Nb5In intermetallic [P4/mmm], +1.2% biaxial strain in the (001) plane; PET-OMat-S (machine-learned potential) (remark: without LO-TO splitting); maximum zone-center phonon frequency (no LO-TO splitting): 208 cm^-1
CASN [P2_1]; HSE06 (remark: without LO-TO splitting); maximum zone-center phonon frequency (no LO-TO splitting): 922 cm^-1
copper gallium sulfide CuGa2S4 [I-4]; PBEsol (remark: without LO-TO splitting); maximum zone-center phonon frequency (no LO-TO splitting): 352 cm^-1
In5P2As2Sb [I-4m2]; r2SCAN (remark: without LO-TO splitting); maximum zone-center phonon frequency (no LO-TO splitting): 306 cm^-1
Zr6CuIn intermetallic [Pm-3]; HSE06 (remark: without LO-TO splitting); maximum zone-center phonon frequency (no LO-TO splitting): 252 cm^-1
Sc2SiGeSe6 [R3], -4.5% biaxial strain in the (0001) plane, other dimensions held; r²SCAN+D3(BJ) (remark: without LO-TO splitting); maximum zone-center phonon frequency (no LO-TO splitting): 475 cm^-1
W4Si3Ge5 [Imm2], at 15 GPa; PBEsol (remark: without LO-TO splitting); maximum zone-center phonon frequency (no LO-TO splitting): 398 cm^-1
calcium zinc oxide CaZn5O6 [C222]; PET-OMAD-S (machine-learned potential) (remark: without LO-TO splitting); maximum zone-center phonon frequency (no LO-TO splitting): 532 cm^-1
ScRuCo2C [P4/mmm]; PBEsol (remark: without LO-TO splitting); maximum zone-center phonon frequency (no LO-TO splitting): 581 cm^-1
silver thallium bismuth oxide Ag3Tl2BiO6 [C2/m], -0.8% biaxial strain in the (100) plane; r2SCAN (remark: without LO-TO splitting); maximum zone-center phonon frequency (no LO-TO splitting): 541 cm^-1
strontium tin lead silicide Sr2SnPbSi [Pm], -2.4% biaxial strain in the (010) plane; r2SCAN (remark: without LO-TO splitting); maximum zone-center phonon frequency (no LO-TO splitting): 299 cm^-1
RhPt5 intermetallic [C2/m]; PET-OMat-S (machine-learned potential) (remark: without LO-TO splitting); maximum zone-center phonon frequency (no LO-TO splitting): 195 cm^-1
V2Hf2CN2 [Imm2]; PET-OMat-S (machine-learned potential) (remark: without LO-TO splitting); maximum zone-center phonon frequency (no LO-TO splitting): 665 cm^-1
strontium palladium tin phosphide SrPd2SnP [I4mm]; PBEsol (remark: without LO-TO splitting); maximum zone-center phonon frequency (no LO-TO splitting): 259 cm^-1
TaPd intermetallic [P4/nmm], -1.5% biaxial strain in the (001) plane; EAM (force field) (remark: doubtful: it relaxed to a cell whose proportions differ from the given one's by over 8%; without LO-TO splitting); maximum zone-center phonon frequency (no LO-TO splitting): 170 cm^-1
Ba2Sc2O5 [P4/mmm]; r2SCAN (remark: without LO-TO splitting); maximum zone-center phonon frequency (no LO-TO splitting): 740 cm^-1